First-principles data

With PET-MAD-S 1.6+D3(BJ) (machine-learned potential), we obtain for In2TeSe (P3m1) a heat of formation of -0.55 eV/atom.